DFT results

| crystal | space group | system | theory | result |
|---|---|---|---|---|
| tetragonal In$_{2}$PAs | P$\bar{4}$m2 | (100) biaxial strain, ε$_{∥}$ = +2%, ε$_{⊥}$ = 0 | DFT (LDA) | total energy per atom referenced to zero strain 9.136 meV per atom; mean biaxial stress (tension positive) 2.758 GPa |
| monoclinic Ge$_{2}$STe | Cm | (100) biaxial strain, ε$_{∥}$ = -2.25%, ε$_{⊥}$ = 0 | MACE-MPA-0 (machine-learned potential) | total energy per atom referenced to zero strain 7.992 meV per atom; mean biaxial stress (tension positive) -2.393 GPa |
| monoclinic Co$_{3}$Ni$_{2}$Si$_{10}$ | C2/m | applied [100]–[010] shear of +4.5% | GFN1-xTB (tight binding) | total energy per atom referenced to zero strain 1.687 meV per atom; σ$_{shear}$ 0.971 GPa |
| Sn4Se5S3 | Cm | +4.5% uniaxial strain along [001] | MACE-MPA-0+D3(BJ) (machine-learned potential) | total energy per atom referenced to zero strain 3.706 meV per atom; σ$_{uniaxial}$ (tensile > 0) 1.066 GPa |
| high cristobalite (SiO$_{2}$) | - | +1% biaxial strain parallel to (111) | PET-OMAD-S+D3(BJ) (machine-learned potential) | total energy per atom referenced to zero strain 2.896 meV per atom; mean biaxial stress (tension positive) 2.702 GPa |
| tetragonal Ba$_{2}$ZrTiO$_{6}$ | P4/mmm | +1.6% strain applied along the [001] axis | DFT-PBE | total energy per atom referenced to zero strain 2.469 meV per atom; σ$_{uniaxial}$ (tensile > 0) 3.526 GPa |
| orthorhombic FeCoB$_{2}$ | Amm2 | applied [001]–[100] shear of +1.5% | PET-OMat-S (machine-learned potential) | total energy per atom referenced to zero strain 1.052 meV per atom; σ$_{shear}$ 2.857 GPa |
| tetragonal ZrNi$_{4}$As$_{2}$ | P4$_{2}$/mnm | +2% biaxial strain parallel to (001) | PET-MAD-S 1.6 (machine-learned potential) | total energy per atom referenced to zero strain 6.266 meV per atom; mean biaxial stress (tension positive) 3.693 GPa |
| K2NiF4-type Ca$_{2}$SiO$_{4}$ | I4/mmm | -1% biaxial strain parallel to (110) | DFT-PBEsol | total energy per atom referenced to zero strain 2.950 meV per atom; mean biaxial stress (tension positive) -4.150 GPa |
| monoclinic Al$_{7}$InN$_{4}$P$_{4}$ | Cm | +2% biaxial strain parallel to (010) | DFT-PBE | total energy per atom referenced to zero strain 9.120 meV per atom; mean biaxial stress (tension positive) 4.689 GPa |
| 2H-SnS$_{2}$ | P$\bar{3}$m1 | applied [11$\bar{2}$0]–[1$\bar{1}$00] shear of +1.5% | PBE+D3(BJ) | total energy per atom referenced to zero strain 0.730 meV per atom; σ$_{shear}$ 0.699 GPa |
| hexagonal La$_{2}$In | P6$_{3}$/mmc | +3% biaxial strain parallel to (0001) | MACE-MPA-0 (machine-learned potential) | total energy per atom referenced to zero strain 14.30 meV per atom; mean biaxial stress (tension positive) 2.180 GPa |